Calculated properties

* Au3 cluster adsorbed on clean RuO<sub>2</sub>(110), most stable flat-lying geometry: PBEsol (remark: the slab's magnetism may be an artefact) shortest intracluster Au–Au distance 2.59 Å, nearest-neighbor distance to a surface O atom 2.09 Å, Bader charge transfer from the cluster to the support (positive when the cluster loses electrons) 0.40 e, Hirshfeld-partitioned net spin moment on the supported cluster 0.0 μB, cluster adhesion energy referenced to the unrelaxed gas-phase cluster in its supported shape (positive means bound) 3.96 eV